r2SCAN+rVV10 on rescaled rev-vdW-DF2 geometries predicts that the Br_Ti defect 5.1 Å beneath the Si/Ti-terminated (210) surface of TiSi (axes labelled so that b < c < a) (remark: the same calculation in rev-vdW-DF2 missed its lab check on pure metals) has an E<sub>sub</sub> (Br from HBr(g) − ½H<sub>2</sub>(g), Ti to Ti(s)) of 6.29 eV.

rev-vdW-DF2 predicts that the δ-Ni<sub>2</sub>Si(100) slab in which one Si atom 3.5 Å below the Ni-terminated surface is replaced by Rh (b < a < c setting) (remark: this method missed its lab check on pure metals; the clean slab may be magnetic) has an energy to replace one silicon atom with rhodium using the elemental solids as reservoirs of 2.50 eV.